We ran RPBE on r²SCAN geometries on iridium impurity atoms dissolved in trinickel silicide (Pm$\bar{3}$m) (rich limits from the elemental reference phases or the onset of spontaneous vacancy formation, neglecting secondary compound phases) (remark: not checked against measurements) and found that its activation energy for interstitial diffusion at equilibrium under Ni-rich conditions, referenced to the most stable site is 4.17 eV and its activation energy for interstitial diffusion at equilibrium under Si-rich conditions, referenced to the most stable site is 4.74 eV.